ScIn<sub>2</sub>CrO<sub>6</sub> [R3, No. 146] / AK13 (remark: doubtful) / hole conductivity effective mass (directional harmonic mean) 3.745 m0
Cd2HgZn2S5 [Cm], (010) surface, 7.9 Å film / PBEsol / computed minimum direct energy gap 1.614 eV